| crystal | symmetry | theory | result |
|---|---|---|---|
| Sn4SrSe6 | P1, triclinic | r2SCAN+rVV10 | gap slope with pressure -76.7 meV/GPa; calculated gap slope with log volume 1.69 eV; calculated least direct gap slope with log volume 1.20 eV; hydrostatic bulk modulus 22.0 GPa |
| CoRe2O8·4H2O | P-1, triclinic | r2SCAN+U+rVV10 | hole mass (at 15° from b) 48 m_e |
| C6H8F12N4Ta2 | P21/c, monoclinic | r2SCAN+rVV10 | electrons per atom (filled shells, H 1s) 0.6; band centre from the valence band top (filled shells, H 1s) -7.82 eV; electrons per atom (filled shells, F 2p) 5.5; band centre from the valence band top (filled shells, F 2p) -4.22 eV |
| KWTeO6 | P-31c | r2SCAN | volume 16 Å³ per atom |
| RhMo4Zr9 | P63/mmc, hexagonal | r2SCAN | interband ε2 (0.5 eV) 120; interband ε2 (0.75 eV) 75; interband ε2 (1 eV) 55; interband ε2 (1.25 eV) 42; interband ε2 (1.5 eV) 38; interband ε2 (2 eV) 27 |
| NaLi2CrF6 | R3 | HSE06 | sizes of the largest moments within atomic spheres (Cr) 2.43 μB |
| BaAs | P-62m, hexagonal | r2SCAN+rVV10 | mean Bader charge (Ba) 1.30 e; mean Bader charge (As) -1.30 e |
| CdMgS2 | P1, triclinic | r2SCAN | electrons per atom (filled shells, Cd 4d) 10; band centre from the valence band top (filled shells, Cd 4d) -7.38 eV; electrons per atom (filled shells, S 3p) 5.3; band centre from the valence band top (filled shells, S 3p) -1.73 eV |
| V2CaO4 | R3m, rhombohedral | r2SCAN+U | net moment 0.0 μB per atom |
| Zn2Cu7Sc3 | R-3m, rhombohedral | r2SCAN | permittivity at 633 nm (ε1) -9.3; permittivity at 633 nm (ε2) 12 |
| ZrLiCsSe3 | P21/m, monoclinic | r2SCAN+rVV10 | energy of formation -1.6 eV per atom |
| Sr3Pt7Sn2 | R-3m | r2SCAN | states at the Fermi level per eV per atom of its element (Sr 4d) 0.21; states at the Fermi level per eV per atom of its element (Pt 5d) 0.26; states at the Fermi level per eV per atom of its element (Sn 5s) 0.037; states at the Fermi level per eV per atom of its element (Sn 5p) 0.34 |